Compound	Symmetry	System	Functional	Result
SnGe3SSe3	Pmm2	+0.75% uniaxial strain along [001]	GGA-PBEsol	largest Se–ligand distance in the first coordination shell 3.098 Å
SnGe₇SSe₇	#6	uniaxial strain ε = -0.75% along [001]	rVV10	largest Se–ligand distance in the first coordination shell 2.831 Å
Pd₂Se₃S	#4	(001) biaxial strain, ε = +1.5%	rev-vdW-DF2	largest Se–ligand distance in the first coordination shell 2.536 Å; strain along the (001) plane normal -4.004 %
ZnC₂Se₂	#7	2 GPa	GGA-PBEsol	largest Se–ligand distance in the first coordination shell 2.065 Å; relative volume change -3.060 %
TlAg₃Se₂	#12	(001) biaxial strain, ε = -0.8%	r2SCAN meta-GGA	largest Se–ligand distance in the first coordination shell 2.766 Å; strain along the (001) plane normal 1.247 %
Cd₃SeTe₂	#44	-	GGA-PBEsol	largest Se–ligand distance in the first coordination shell 2.672 Å
Cd₂SeS	#31	(001) biaxial strain, ε = +1.5%	GGA-PBE	largest Se–ligand distance in the first coordination shell 2.691 Å; strain along the (001) plane normal -2.135 %
P4S3Se3	Cm	-1.2% biaxial strain in the (001) plane	PBE+D3(BJ)	largest Se–ligand distance in the first coordination shell 2.580 Å; strain along the (001) plane normal 0.596 %
ZnCdSeTe	#25	uniaxial strain ε = +2% along [010]	GGA-PBEsol	largest Se–ligand distance in the first coordination shell 2.648 Å; average strain perpendicular to the loading direction -0.649 %
Mo₂Se₃Te	#44	(010) biaxial strain, ε = +3%	r²SCAN+D3(BJ)	largest Se–ligand distance in the first coordination shell 2.565 Å; strain along the (010) plane normal -1.363 %
SnSSe	#12	uniaxial strain ε = -0.75% along [010]	PBE+D3(BJ)	largest Se–ligand distance in the first coordination shell 2.721 Å; average strain perpendicular to the loading direction 0.242 %
Ge₄SSe₂Te	#6	uniaxial strain ε = -1% along [010]	rev-vdW-DF2	largest Se–ligand distance in the first coordination shell 2.609 Å; average strain perpendicular to the loading direction 0.405 %
Sb₂Se₃	#62	uniaxial strain ε = -4.5% along [001]	PBE+D3(BJ)	largest Se–ligand distance in the first coordination shell 2.783 Å; average strain perpendicular to the loading direction 1.618 %
Sn₄S₇Se	#8	uniaxial strain ε = +1% along [001]	PBE+D3(BJ)	largest Se–ligand distance in the first coordination shell 2.710 Å; average strain perpendicular to the loading direction -0.284 %
Zr₂TiMoSe₈	#10	uniaxial strain ε = -3% along [010]	PBE+D3(BJ)	largest Se–ligand distance in the first coordination shell 2.672 Å; average strain perpendicular to the loading direction 0.689 %
WMoTeSe₃	#1	uniaxial strain ε = -1% along [001]	r²SCAN+rVV10	largest Se–ligand distance in the first coordination shell 2.542 Å; average strain perpendicular to the loading direction 0.222 %
ZrVS₂Se₂	#6	uniaxial strain ε = +2% along [001]	PBE+D3(BJ)	largest Se–ligand distance in the first coordination shell 2.689 Å; average strain perpendicular to the loading direction -0.452 %
α-GeSe	Pnma	-0.8% biaxial strain in the (100) plane	rev-vdW-DF2	largest Se–ligand distance in the first coordination shell 2.603 Å; strain along the (100) plane normal 0.251 %
Pb₄S₂SeTe	#65	uniaxial strain ε = -1% along [010]	GGA-PBEsol	largest Se–ligand distance in the first coordination shell 2.987 Å; average strain perpendicular to the loading direction 0.067 %
BaAg₂TiSe₄	#23	(010) biaxial strain, ε = -3%	GGA-PBEsol	largest Se–ligand distance in the first coordination shell 2.509 Å; strain along the (010) plane normal 4.022 %
Sn₄S₅Se₃	#8	uniaxial strain ε = -1.2% along [010]	GGA-PBEsol	largest Se–ligand distance in the first coordination shell 2.694 Å; average strain perpendicular to the loading direction 0.261 %
ZnSeO₃	#61	uniaxial strain ε = +2.25% along [100]	GGA-PBEsol	largest Se–ligand distance in the first coordination shell 1.754 Å; average strain perpendicular to the loading direction -0.522 %
Ga₄TeSe₂S	#8	(001) biaxial strain, ε = +1.2%	rev-vdW-DF2	largest Se–ligand distance in the first coordination shell 2.477 Å; strain along the (001) plane normal -0.782 %
BiSb₃Se₄Te₂	#6	(001) biaxial strain, ε = -3%	PBE+D3(BJ)	largest Se–ligand distance in the first coordination shell 2.905 Å; strain along the (001) plane normal 3.371 %
Mg₃Zn₅S₄Se₄	#6	uniaxial strain ε = +1.5% along [010]	GGA-PBEsol	largest Se–ligand distance in the first coordination shell 2.556 Å; average strain perpendicular to the loading direction -0.478 %
Ge₂Bi₂SeTe₄	#8	(001) biaxial strain, ε = +3%	GGA-PBEsol	largest Se–ligand distance in the first coordination shell 3.117 Å; strain along the (001) plane normal -1.031 %
Ti3Se2O4	C2	+3% biaxial strain in the (001) plane	GGA-PBE	largest Se–ligand distance in the first coordination shell 2.436 Å; strain along the (001) plane normal -3.279 %
Te₅Se₇	#1	(001) biaxial strain, ε = -2%	GGA-PBEsol	largest Se–ligand distance in the first coordination shell 2.697 Å; strain along the (001) plane normal 3.172 %
MoSeTe	#6	(001) biaxial strain, ε = +1.6%	rev-vdW-DF2	largest Se–ligand distance in the first coordination shell 2.583 Å; strain along the (001) plane normal -0.831 %
Zn₄S₂SeTe	#25	(010) biaxial strain, ε = -1%	GGA-PBEsol	largest Se–ligand distance in the first coordination shell 2.435 Å; strain along the (010) plane normal 0.777 %
Ta₃VSe₁₀	#38	1 GPa	r2SCAN meta-GGA	largest Se–ligand distance in the first coordination shell 2.604 Å; relative volume change -3.091 %
PtPdTe₂Se₂	#6	0.5 GPa	GGA-PBE	largest Se–ligand distance in the first coordination shell 2.661 Å; relative volume change -1.007 %